DFT results

PET-OMat-S (machine-learned potential) gives PbSnCe2O6 (space group R3) (+1% biaxial strain in the (0001) plane) (remark: doubtful) a strain energy of 1.555 meV per atom and an average in-plane stress (tensile positive) of 1.443 GPa.
PBE0 gives AgCuCl2 (space group P-4m2) a calculated VBM–CBM gap of 2.1 eV.
DFT-LDA predicts that Pb2Cs2Cl3Br3 (space group Cm) (-0.8% biaxial strain in the (100) plane) has a longest Cl bond length in the first coordination shell of 2.845 angstrom and an ε⊥ (normal to the (100) plane) of 0.914 %.
HSE03 predicts that YInCs2Br6 (space group Fm-3m) has a calculated VBM–CBM gap of 3.3 eV.
DFT (PBEsol) gives BiScO3 (space group Pm-3m) (on the lattice of BiRuO3) a calculated VBM–CBM gap of 1.0 eV.
optB88-vdW predicts that Sb3GaAs4 (space group P3m1) (at 2 GPa) has a DOS within ~0.2 eV of EF of 0.280 states/eV per atom.
DFT (PBE) predicts that Li3CsO2 (space group P-3m1) has an electron effective mass of 0.49 m0.
DFT (PBEsol) predicts that InYN2 (space group Cmmm) (remark: doubtful) has a ⟨ε∞⟩ of 9.776 and a polarization-averaged long-wavelength refractive index of 3.127.